1. α-quartz SiO2(10-10) with 7.6 vicinal silanols per nm², ordered monolayer of the silanetriol C6H8O3Si (O-H* + R-Si(OH)3 → O-Si(OH)2R* + H2O, R = phenyl), 3.82 molecules per nm², 2 per cell: rev-vdW-DF2 (remark: this kind of calculation missed its lab check; such tilts were far too large; the silanes aren't cross-linked) mean tilt of the tails from the surface normal 24 degrees
2. amorphous ternary oxide containing indium and gallium in a mole ratio of 1 to 1, O atom (bonded to 3 In and 1 Ga; 3.61 Å from the defect) at an O vacancy holding one H (charge +1; as H on metal; the missing O was bonded to 2 In and 2 Ga; nearest metals Ga at 1.6 Å, In at 2.2 Å, In at 2.3 Å, Ga at 2.6 Å and Ga at 3.6 Å): LAK on r²SCAN geometries (remark: such values missed their lab check; a learned potential made the glass) quadrupole coupling C_Q of ¹⁷O -3.89 MHz
3. amorphous ternary oxide containing indium and zinc in a mole ratio of 1 to 3, O atom (bonded to 3 In and 1 Zn; 3.52 Å from the defect) at interstitial H (charge +1; as a hydroxyl; nearest metals Zn at 2.3 Å, Zn at 2.5 Å, In at 2.6 Å, In at 2.9 Å and Zn at 2.9 Å): DFT-r2SCAN (remark: such values missed their lab check; a learned potential made the glass; includes a lasting rearrangement of the glass) quadrupole coupling C_Q of ¹⁷O 2.30 MHz, field-gradient asymmetry η 0.68
4. interstitial Si near the interface of HfO2/SiO2 on Si(001), 2.5 Å into the amorphous HfO2 from interface 2, the first interface of SiO2 with HfO2, bonded to 1 Hf + 3 O at charge +2, bonded to 1 Hf + 3 O at charge 0: TASK (remark: one site in one model; one charge is only metastable; includes a wider rearrangement of the stack; not converged with the cell's size; the same calculation in HSE06 missed its lab check) transition level above valence band of Si (+2/+1) 1.20 eV
5. the reaction CoCp(CO)2* → CoCp(CO)* + CO* on Si-terminated CoSi2(111) precovered with 16.1 Si per nm², 1.49 nm² cell: RPBE//rev-vdW-DF2 (remark: the reactant is unbound in this method, so this means little) activation barrier from the adsorbed reactant 0.71 eV
6. Ni(acac)2 adsorbed on Ni/Si-terminated NiSi(111) precovered with 3.9 CH3 per nm², 1.54 nm² cell, acac: acetylacetonate: r²SCAN+rVV10//rev-vdW-DF2 (remark: the same calculation in rev-vdW-DF2 missed its lab check on clean surfaces) adsorption energy (negative if bound) -1.71 eV, change in adsorption energy from the clean surface (positive if weaker) 1.15 eV
7. hexagonal La2O3 [P-3m1], Hf on La's site next to interstitial O, charge 0, spin 1/2, about Cs symmetry, nucleus: La with 7 O at 2.28 to 2.78 Å, 5.49 Å from the atom with the most spin: PBEsol on HSE06 geometries (remark: this charge is never the stable one) net spin on the atom (in its Voronoi cell) 0.002 electrons
8. reaction Ir(acac)(CO)2* → Ir(CH3C(O)CC(CH3)O)(CO)2* + H* on Ir(211) precovered with 1.6 acac per nm², 1.82 nm² cell, acac: acetylacetonate: rev-vdW-DF2 (remark: the layer has a lower arrangement that the search missed; the layer rearranges into a higher form than its reference, and a lower one may exist; the search may have missed a lower arrangement of the layer) C-H distance in the transition state (breaking bond) 1.58 Å, magnitude of the transition state's imaginary frequency (rigid slab) 761 cm-1, net Bader charge on the adsorbate in the transition state -0.48 e, zero-point correction to the forward barrier -0.16 eV
9. the aqueous conversion of [Cu(NH3)3(H2O)3]³⁺ (octahedral, singlet) to [Cu(NH3)3(H2O)3]³⁺ (octahedral, triplet): r²SCAN-D4/SMD//B3LYP-D4 with no outer waters (remark: not checked against measurements) standard Gibbs energy change at 25 °C -5.4 kJ/mol
10. θ-aluminum oxide [No. 12], Hf$_{\mathrm{Al}}$ center, on the Al site with 6 O neighbours at a mean 1.93 Å, net spin 1 μB at charge 0 and 0 μB at charge -1: DFT-r2SCAN (remark: this method missed its lab check) transition level above valence band (0/-1) 5.04 eV, transition level below conduction band (0/-1) 0.53 eV
11. (110) facet of MgF$_2$, reaction Mg(SCH3)2* → Mg vacancy + Mg(SCH3)2(g) at a top Mg atom (originally bonded to 5 F), 1.58 nm² cell: r²SCAN+rVV10 (remark: not checked against measurements; a state may be metastable) desorption energy of the etch product 4.85 eV
12. amorphous ZrO$_2$ film on amorphous SiO$_2$, Zr atom (bonded to 6 O at 1.94 to 2.55 Å; 2.8 Å from the defect's centre; 1.8 Å into the amorphous ZrO2 from the interface) at interstitial H (charge +1; 0.9 Å into the amorphous ZrO2 from the interface) in a stack: PBEsol ΔSCF on HSE06 geometries (remark: atoms' shifts narrowly missed their lab check; one small model of the interface; includes a wider rearrangement of the stack) core-level Zr 3d binding-energy shift (relative to the same atom without the defect) 0.10 eV, initial-state part of the Zr 3d shift (relative to the same atom without the defect) 0.10 eV, final-state (screening) part of the Zr 3d shift (relative to the same atom without the defect) 0.00 eV
13. HfO$_2$(-111) (monoclinic, hydroxylated, terminal OH 2.3/nm², bridging OH 2.3/nm²), loss peak (mostly the O-H stretch of OH bonded to Hf) in the infrared difference spectrum (after less before, reacting groups only, field normal to the surface, 20 cm-1 line width) of the step O-H* + GaEt3 → O-GaEt2* + C2H6, 1.3 nm² cell: r²SCAN+rVV10 (remark: not checked against measurements; the product may have lower forms) infrared intensity lost (per cell, as that of one line of the same height) 13 km/mol
14. O vacancy near the SiO$_2$/Al$_{0.25}$Ga$_{0.75}$N interface, polar faces of Al$_{0.25}$Ga$_{0.75}$N, 5.8 Å into the amorphous SiO2 from interface 2, the N face, (000-1), of Al0.25Ga0.75N against SiO2, at a site bonded to 2 Si: DFT-HSE06 (remark: one site in one model; a metastable level; a nearby site is lower; a lower state of another sort isn't counted; not converged with the cell's size; this method missed its lab check; includes rebonding) vertical level above valence band of Al0.25Ga0.75N (charge +1 to +2) 0.02 eV, relaxation energy after the vertical transition (charge +1 to +2) 1.33 eV, mass-weighted displacement ΔQ between the charge states (+2/+1) 12.3 amu^½ Å
15. gas-phase ion-pair formation e⁻ + Cu(nacnac)(CNMe) → Cu(nacnac)⁺ + CNMe⁻ (as loosely held pieces) + e⁻, CNMe: methyl isocyanide, nacnac: N,N'-dimethyl-2,4-pentanediiminato: B2GP-PLYP-D3(BJ)//ωB97X-D3(BJ) (remark: not checked against measurements; spin-contaminated) thermochemical threshold energy at 0 K 8.66 eV
16. β-gallium(III) oxide, nearest-neighbor Be$_{\mathrm{Ga}}$–Ca$_{\mathrm{Ga}}$ pair, charge 0, on the Ga site with 4 O at 1.84 to 1.87 Å and the Ga site with 6 O at 1.94 to 2.08 Å, atom: Be with 4 O at 1.57 to 1.72 Å, part of the defect: r²SCAN ΔSCF (remark: such values missed their lab check, which had only other elements) core-level Be 1s binding-energy shift (relative to Be on Ga's site at charge -1) 0.95 eV